| Formula | Case | Theory | Remark | Rh-C bond length in the transition state (breaking bond) [Å] | Magnitude of the TS imaginary frequency with the slab atoms held fixed [cm^-1] | q_Bader(ads) at the TS [e] | ΔE_ZPE‡ for the forward reaction [eV] |
|---|---|---|---|---|---|---|---|
| the reaction Rh(cod)(Cp)* → Rh(Cp)* + cod* on Rh(111) precovered with 10.2 H per nm² | 1.57 nm² cell, cod: 1,5-cyclooctadiene | rev-vdW-DF2 | DFT didn't follow the whole path | 2.22 | 189 | 0.33 | -0.14 |
| surface RhCl(CO)2 splitting into RhCl(CO) and CO, all adsorbed, on Al/Rh-terminated RhAl(110) precovered with 5.9 CH3 per nm² | lateral cell area: 1.01 nm² | rev-vdW-DF2 | - | 2.84 | 24 | -1.23 | -0.01 |